monoclinic Li3Cr2NpS6 [C2/m, monoclinic]
functional: r²SCAN
mh* (∥ b): 1.9 m_0
m* of holes at 3° from the a-axis: 5.3 m_0
effective hole mass along a direction tilted 3° from the normal to the a–b plane: 24 m_0

tetragonal Sr2Ir4AlSi3 [P-4m2, tetragonal]
functional: r²SCAN
plasma energy: 4.06 eV
root-mean-square Fermi velocity: 5.49 ×10⁵ m/s
product of resistivity and mean free path: 16.7 ×10⁻¹⁶ Ω m²
lowest free-carrier plasma energy: 3.15 eV
maximum plasma energy ħω_p: 4.44 eV
electrical resistivity times electron mean free path (ρ·λ) for transport along the best axis: 13.9 ×10⁻¹⁶ Ω m²

orthorhombic Y2CoC4 [Ibam, orthorhombic]
functional: r²SCAN
elastic tensor component C11: 289 GPa
elastic tensor component C12: 126 GPa
elastic tensor component C13: 61.5 GPa
elastic tensor component C22: 205 GPa
elastic tensor component C23: 66.5 GPa
elastic tensor component C33: 322 GPa

Tl2TcI2Cl4 [C2/m]
functional: r²SCAN+rVV10 shifted to the HSE06 gap
refractive index at 24° from [001] at a wavelength of 589 nm: 2.57
n (λ = 589 nm, E at 15° to b): 2.60
refractive index n at 55° from [100] (λ = 589 nm): 2.85